Computed values

According to PBE+D3(BJ), Al2PSb in #156 (on the lattice of Al2PAs) has a density of states within about 0.4 eV of the Fermi level of 0.068 states/eV per atom.

According to PBE, rock-salt AlAs in Fm-3m has a density of states within about 0.4 eV of the Fermi level of 0.393 states/eV per atom and an energy relative to the zinc blende structure of 283.1 meV/atom.

According to SCAN, Hf2Zr3NbN6 in #156 has a density of states within about 0.4 eV of the Fermi level of 0.271 states/eV per atom.

At the LDA level, BiGaSe2Te in #156 shows a density of states within about 0.4 eV of the Fermi level of 0.243 states/eV per atom.

According to SCAN, La2Ru6InSi3 in #25 (+3% uniaxial strain along [001]) has a density of states within about 0.4 eV of the Fermi level of 0.738 states/eV per atom.

According to LDA, HfZrTiN3 in #156 (+1.6% biaxial strain in the (0001) plane) has a density of states within about 0.4 eV of the Fermi level of 0.342 states/eV per atom, an energy relative to the unstrained cell of 8.545 meV/atom and a mean in-plane stress, positive in tension of 7.980 GPa.

According to rSCAN, ZrNbSi2 in #6 has a density of states within about 0.4 eV of the Fermi level of 0.437 states/eV per atom.

At the r²SCAN+rVV10+SOC level, SnGePb14 in #111 shows a density of states within about 0.4 eV of the Fermi level of 0.188 states/eV per atom.

According to revTPSS, ZrNbRu2Si2 in #6 has a density of states within about 0.4 eV of the Fermi level of 0.610 states/eV per atom.

At the LDA level, MgCuO2 in #38 shows a density of states within about 0.4 eV of the Fermi level of 0.435 states/eV per atom, a spin polarisation near the Fermi level of -5.35 % and a largest spin moment on one atom of 0.278 μB.

According to LDA, Li2Pd3SSe8 in R-3m has a density of states within about 0.4 eV of the Fermi level of 0.451 states/eV per atom.

At the r2SCAN level, V2Nb3Ta2C7 in #160 (-3% uniaxial strain along [0001]) shows a density of states within about 0.4 eV of the Fermi level of 0.396 states/eV per atom, an energy relative to the unstrained cell of 12.97 meV/atom and a uniaxial stress, positive in tension of -13.32 GPa.

According to PBE, SnCO4 in #125 has a density of states within about 0.4 eV of the Fermi level of 0.103 states/eV per atom.

At the r²SCAN+rVV10 level, Zr2TiN3 in P2/m shows a density of states within about 0.4 eV of the Fermi level of 0.368 states/eV per atom.

At the vdW-DF level, Hf7CN6 in #166 shows a density of states within about 0.4 eV of the Fermi level of 0.284 states/eV per atom.

According to PBE, W3MoGe2Si6 in #12 (-1% biaxial strain in the (100) plane) has a density of states within about 0.4 eV of the Fermi level of 0.166 states/eV per atom, an energy relative to the unstrained cell of 4.481 meV/atom and a mean in-plane stress, positive in tension of -5.073 GPa.